Computed values

low-density amorphous InGaZnO₄ (5.24 g/cm³), In atom (neighbours O at 2.11, 2.12, 2.12, 2.14 and 2.29 Å; nearest metal Zn at 2.93 Å), no defects, quench #1 | HSE06 ΔSCF on r²SCAN geometries (remark: not checked against measurements; a learned potential made the glass) | In 3d core-level shift (CLS) from the mean In binding energy in the pristine film -0.05 eV